Calculated properties

crystal  case  method  remark  site-projected s spin magnetisation (PAW sphere) [electrons]  p component of the local spin magnetization in the PAW sphere [electrons]
a-InGaZnO4 at a low density of 5.53 g/cm³  O atom (neighbours Ga at 1.90 Å (which has 3 O), Ga at 1.91 Å (4 O), Ga at 1.93 Å (4 O); 2.35 Å from the defect) at an O vacancy (charge +1; the missing O was bonded to 1 In, 1 Ga and 1 Zn; nearest metals Ga at 1.7 Å, Zn at 1.9 Å, In at 2.3 Å, Ga at 2.8 Å and Ga at 3.3 Å)  HSE06 on r2SCAN geometries  a learned potential made the glass; this form is never the stable one in HSE06  0.007  0.059